First-principles data

Sc6CN2(100) (C2/m), 13.7 Å film / r²SCAN / electronic DOS in a window of about ±0.2 eV centered on the Fermi energy: 0.667 states/eV per atom
Y5SnS4 (I4/m) / HSE12s / electronic DOS in a window of about ±0.2 eV centered on the Fermi energy: 0.360 states/eV per atom
LaYFe2CGe2 (Cm), (010) surface, 8.0 Å film / GGA-PBEsol / electronic DOS in a window of about ±0.2 eV centered on the Fermi energy: 0.747 states/eV per atom / spin polarization P close to the Fermi level: -7.84 % / highest spin moment of any atom: 1.416 μ_B
CrAl12, (001) film, about 8 Å thick, with Si for the outermost Al / HSE / electronic DOS in a window of about ±0.2 eV centered on the Fermi energy: 0.418 states/eV per atom
Ir (R-3m), (11-20) surface, 10.8 Å film / HISS / electronic DOS in a window of about ±0.2 eV centered on the Fermi energy: 0.742 states/eV per atom
CoPt2Ni3(10-10) (P-3m1), 9.1 Å film / LDA / electronic DOS in a window of about ±0.2 eV centered on the Fermi energy: 1.524 states/eV per atom / spin polarization P close to the Fermi level: -68.71 % / highest spin moment of any atom: 1.979 μ_B
Zr2FeSi2 (P4/mbm) / r²SCAN / electronic DOS in a window of about ±0.2 eV centered on the Fermi energy: 0.631 states/eV per atom
Li2Ta3N5 (C2/m), (001) surface, 9.6 Å film / GGA-PBEsol / electronic DOS in a window of about ±0.2 eV centered on the Fermi energy: 0.224 states/eV per atom
La2Ru2Ga2C, slab model of the (100) surface, about 13 Å thick (on the ordered crystal's own axes), with In for the outermost Ga / r²SCAN / electronic DOS in a window of about ±0.2 eV centered on the Fermi energy: 0.589 states/eV per atom
Ag9Cu(110) (P4/m), 9.0 Å film / r²SCAN+SOC / electronic DOS in a window of about ±0.2 eV centered on the Fermi energy: 0.294 states/eV per atom
ScAlGe(100) (P4/nmm), 7.7 Å film / r²SCAN+SOC / electronic DOS in a window of about ±0.2 eV centered on the Fermi energy: 0.568 states/eV per atom
BaPd2Al5 (Immm) / HSE / electronic DOS in a window of about ±0.2 eV centered on the Fermi energy: 0.276 states/eV per atom
CrRh2(0001) (P6_3/mmc), 6.4 Å film / LDA / electronic DOS in a window of about ±0.2 eV centered on the Fermi energy: 0.712 states/eV per atom
Hf3Ir2CuAl3 (P-62m) / LDA (remark: doubtful) / electronic DOS in a window of about ±0.2 eV centered on the Fermi energy: 0.369 states/eV per atom
AgSb3 (R-3m), (11-20) surface, 12.6 Å film / rMS-RPBEl (remark: doubtful: the cell's symmetry or starting geometry may have kept it from a lower structure) / electronic DOS in a window of about ±0.2 eV centered on the Fermi energy: 0.576 states/eV per atom
La5Zn4Al(101) (P4/mmm), 10.9 Å film / HSE / electronic DOS in a window of about ±0.2 eV centered on the Fermi energy: 0.706 states/eV per atom
LaAg2Al2(100) (P4/nmm), 8.8 Å film / r²SCAN / electronic DOS in a window of about ±0.2 eV centered on the Fermi energy: 0.552 states/eV per atom
Ir4Zn5, slab model of the (110) surface, about 11 Å thick ({100} on the underlying cubic axes) / r²SCAN / electronic DOS in a window of about ±0.2 eV centered on the Fermi energy: 0.714 states/eV per atom
Zr2SSeTe2 (Pm), freestanding sheet, 3 layers / r²SCAN+D3(BJ) / electronic DOS in a window of about ±0.2 eV centered on the Fermi energy: 0.112 states/eV per atom
ZrRh5Al4, (101) film, about 9 Å thick (on the ordered crystal's own axes), with Mg for the outermost Al / HSEsol / electronic DOS in a window of about ±0.2 eV centered on the Fermi energy: 0.287 states/eV per atom
LaRhPF (P4/nmm), (101) surface, 10.7 Å film / HSE / electronic DOS in a window of about ±0.2 eV centered on the Fermi energy: 0.180 states/eV per atom
NbW2S3Te3 (Cm), freestanding sheet, 2 layers / r²SCAN / electronic DOS in a window of about ±0.2 eV centered on the Fermi energy: 0.395 states/eV per atom
Sc5As4Se (I4/m) / GGA-PBEsol / electronic DOS in a window of about ±0.2 eV centered on the Fermi energy: 0.218 states/eV per atom / Voigt–Reuss–Hill shear modulus: 60.58 GPa / Young's modulus E in the Hill approximation: 149.3 GPa / c11: 199.4 GPa / c12: 47.92 GPa / c13: 30.88 GPa
VCo4Ga3, slab model of the (100) surface, about 8 Å thick ({110} on the underlying cubic axes), with Ir for the outermost Co / GGA-PBEsol / electronic DOS in a window of about ±0.2 eV centered on the Fermi energy: 0.526 states/eV per atom
LaRuGe3(100) (I4mm), 8.8 Å film / GGA-PBEsol / electronic DOS in a window of about ±0.2 eV centered on the Fermi energy: 0.497 states/eV per atom
Mg4AgIn5(110) (P4/mmm), 4.5 Å film / HSE (remark: doubtful) / electronic DOS in a window of about ±0.2 eV centered on the Fermi energy: 0.399 states/eV per atom
Pd2CuIn(100) (I4/mmm), 8.1 Å film / r²SCAN / electronic DOS in a window of about ±0.2 eV centered on the Fermi energy: 0.405 states/eV per atom
MgPd5Zn2(100) (I4/mmm), 10.2 Å film / vdW-DF-C09 / electronic DOS in a window of about ±0.2 eV centered on the Fermi energy: 0.212 states/eV per atom
WMoIrAg, slab model of the (001) surface, about 10 Å thick (on the ordered crystal's own axes), with Nb for the outermost Mo / HISS+SOC / electronic DOS in a window of about ±0.2 eV centered on the Fermi energy: 0.439 states/eV per atom
Mn2CoNi(100) (I-4m2), 5.2 Å film / HSE (remark: doubtful: the run may have ended in a false, metastable or unconverged electronic or spin state) / electronic DOS in a window of about ±0.2 eV centered on the Fermi energy: 0.209 states/eV per atom / spin polarization P close to the Fermi level: 36.36 %
V4CrMn3(110) (P4/mmm), 10.1 Å film / r²SCAN / electronic DOS in a window of about ±0.2 eV centered on the Fermi energy: 0.879 states/eV per atom
CaNiGe(100) (P4/nmm), 8.3 Å film / r²SCAN / electronic DOS in a window of about ±0.2 eV centered on the Fermi energy: 0.668 states/eV per atom